Calculated properties

Within DFT-r2SCAN, V4FeNi5 in P4/mmm is found to have a plasma frequency of 4.67 eV, a rms Fermi velocity of 3.61 ×10⁵ m/s, a resistivity times mean free path of 9.10 ×10⁻¹⁶ Ω m², a lowest plasma frequency of 2.44 eV, a highest plasma frequency of 5.46 eV and a resistivity times mean free path along best axis of 6.90 ×10⁻¹⁶ Ω m².
monoclinic Cd3K2Ge2S8 in C2 was studied in r2SCAN+rVV10, where its mean Bader basin volume (K) equals 20.2 Å³, its mean Bader basin volume (Cd) equals 20.3 Å³, its mean Bader basin volume (Ge) equals 12.5 Å³ and its mean Bader basin volume (S) equals 30.6 Å³.
monoclinic SnMn3O8 in P2 was studied in r2SCAN+U, where its sizes of spin moments (with spin-orbit coupling, Mn) equals 2.57 μB.
Within DFT-HSE06, monoclinic Y3LaSe6 in P21/m is found to have a calculated band gap of 1.4 eV.
Within DFT-r2SCAN, NaIrIO6 in P312 is found to have a net magnetic moment of 0.0 μB per atom.
tetragonal Bi3Sr4Ba2F2 in I4/mmm was studied in r2SCAN+rVV10, where its net spin moment (with spin-orbit coupling) equals 0.79 μB per formula unit.
monoclinic Sn4Co2La3 in C2/m was studied in DFT-r2SCAN, where its volume equals 26 Å³ per atom.
monoclinic Ga3AgPd in C2/m was studied in DFT-r2SCAN, where its electrons per atom (filled shells, Pd 4d) equals 9.3, its band centre from the Fermi level (filled shells, Pd 4d) equals -3.92 eV, its electrons per atom (filled shells, Ag 4d) equals 9.8, its band centre from the Fermi level (filled shells, Ag 4d) equals -5.29 eV, its electrons per atom (filled shells, Ga 4s) equals 1.1 and its band centre from the Fermi level (filled shells, Ga 4s) equals -6.70 eV.
rhombohedral AlCdSbS in R3m was studied in GW (G0W0@r2SCAN), where its calculated band gap equals 1.3 eV.
LaIrP in I41md was studied in DFT-r2SCAN (remark: metallic, and in good metals electrons carry most of the heat), where its electronic thermal conductivity by Wiedemann Franz at 300 K equals 7.3 W/(m K), its bulk over shear modulus equals 3.03, its longitudinal sound speed equals 4.52 km/s, its transverse sound speed equals 2.17 km/s, its mean sound speed equals 2.44 km/s, its Debye temperature equals 264 K and its minimum lattice thermal conductivity equals 0.66 W/(m K).
trigonal Mn2Tl3KCl9 in P-3m1 was studied in r2SCAN+U+rVV10, where its states at the Fermi level equals 0.15 per eV per atom.
Within DFT-r2SCAN, monoclinic MgTl2F8 in C2/m is found to have an electron density of states mass of 0.48 m_e, an effective density of conduction states at 300 K of 8.3e+18 per cm³, a distance to the next conduction band of 2.53 eV, a hole mass of 5.6 m_e, a hole density of states mass of 10 m_e and an effective density of valence states at 300 K of 8.2e+20 per cm³.